DFT results

TlInGa2I8 [I-4m2] | r2SCAN+rVV10 | shortest Ga–I bond length 2.56 Å | shortest In–I bond length 3.46 Å | shortest Tl–I bond length 3.48 Å
Fe5Ta [F-43m] | r²SCAN | Im ε_inter at ħω = 3 eV 18 | Im ε_inter at ħω = 5 eV 9.3
CsCuCl3 [P6122] | r2SCAN+rVV10 | theoretical minimum direct energy gap 0.98 eV; vs experimental value: CsCuCl3 (hexagonal, P6122): optical gap = 2.2 eV (film, 298 K, direct, UV-Vis Tauc plot)
Zn3Co5 [Cmmm] | r²SCAN | average Co Bader charge -0.04 e | average Zn Bader charge 0.06 e